{"compound": "orthorhombic Ba2MnVO6", "space_group": "Pmm2", "system": "+1.5% equibiaxial strain in (001)", "method": "PBEsol", "remark": "doubtful", "ΔE vs. the undeformed cell [meV atom⁻¹]": 4.071}
{"compound": "Tl2InI3", "space_group": "Cmmm", "method": "WC", "average volume per atom [Å³/atom]": 35.4}